| Compound | Symmetry | Theory | Mean LO-phonon energy ELO [meV] | Static dielectric constant used in the polaron calculation |
|---|---|---|---|---|
| CsIn5S8 | C2/m | r2SCAN+rVV10 | 25 | 21.6 |